DFT results

crystal, case, method, remark, result
reaction Ru(CH2CHCHCH2)(PhEt)* → Ru(cyclo[C(CHCH3)CHCHCHCHCH])(CH2CHCHCH2)* + H* on Ru(0001) precovered with 1.3 PhEt per nm², "1.59 nm² cell, PhEt: ethylbenzene", optB88-vdW//rev-vdW-DF2, the same calculation in rev-vdW-DF2 missed its lab check on clean surfaces' barriers, "activation energy from the adsorbed reactant 0.48 eV; transition-state energy relative to the gas-phase reactant -2.17 eV; TS energy shift, covered minus clean surface, gas-referenced 0.57 eV"
"bare α-quartz SiO2(0001), closed by siloxane bridges", "band of the antisymmetric Si-O stretch of O bonded to Hf and two Si (the lower in wavenumber of 2 such; one mode per cell) at the reacting site after the step HfCl4 → HfCl3* + Cl*, 1.4 nm² cell", r2SCAN+rVV10, such values missed their lab check in r2SCAN+rVV10; the product may have lower forms, harm. freq. 997 1/cm